KMnS2 (potassium manganese sulfide) in P-1, no. 2 was studied in r²SCANh, where its atomic volume equals 26.1 Å³ per atom.

CoZn3 in I4/mmm was studied in r²SCAN+rVV10, where its atomic volume equals 12.6 Å³ per atom.

Ti3SnO8 (titanium tin oxide) in P2, no. 3 was studied in r²SCAN+rVV10, where its atomic volume equals 10.6 Å³ per atom.

K4Pd3S2 (potassium palladium sulfide) in P-3m1, no. 164 was studied in r²SCAN, where its atomic volume equals 24.8 Å³ per atom.